compound; symmetry; case; theory; remark; result
Ru3Ni; P-6m2; (11-20) surface, 5.3 Å film; r2SCAN; doubtful; WF 4.43 eV
LuFe2Si2; #139; (100) facet, 7.7 Å film; HSE12s; doubtful; WF 4.32 eV
Cu7BiO12; #204; neutral missing copper atom (VCu) (6-fold site), 40-atom cell; HISS; -; density of electronic states g(E) within roughly 0.4 eV on either side of the Fermi level 0.132 states/eV per atom
Hf3ZrS2Se6; -; neutral Se vacancy (site 6 of 6) in a sheet, 36-atom cell, from the pure elements; SCAN+rVV10; doubtful: it includes the strain energy of another functional's geometry; formation enthalpy 3.39 eV
Tb2O2Te; #139; -; HSE06; -; maximum local spin moment 5.902 μ_B
Ti3Mo2Al; #123; neutral aluminum-on-molybdenum antisite (AlMo), 24-atom cell, from the pure elements; HSE06; doubtful: it includes the strain energy of another functional's geometry; formation enthalpy -1.37 eV
Pd6ZnSi; #139; (100) facet, 10.1 Å film; PET-OMat-S (machine-learned potential); -; surface energy 1.22 J/m^2
Cr5B6; #65; nickel substituting for chromium (NiCr) (site 2 of 3), 1 in 20; LDA; doubtful: it includes the strain energy of another functional's geometry; substitution energy 0.89 eV
InAl4AsPSb3; #8; -; r2SCAN; doubtful; direction-averaged hole mass m_h (harmonic mean) 0.222 m_e
Hf2PbC MAX phase; -; (11-20) facet, 5.0 Å film; HSE06; -; WF 3.47 eV
Sc2CoSi2; #127; (100) facet, 9.1 Å film; HSE06; -; WF 3.50 eV
GdCu2Si2; #139; (100) facet, 7.9 Å film; PBEsol; doubtful; density of electronic states g(E) within roughly 0.2 eV on either side of the Fermi level 0.564 states/eV per atom
Rb2IrO2F4; C2/m; (110) surface, 10.3 Å film; r2SCAN; -; maximum local spin moment 0.358 μ_B
monoclinic ScOF; -; (010) facet, 5.1 Å film; HSE06; -; theoretical bandgap 3.52 eV
Ti8Al; #139; -; r2SCAN; -; density of electronic states g(E) within roughly 0.4 eV on either side of the Fermi level 1.224 states/eV per atom
Mg2Cd3SeTe4; #160; (11-20) facet, 9.0 Å film; MACE-MPA-0 (machine-learned potential); -; surface energy 0.22 J/m^2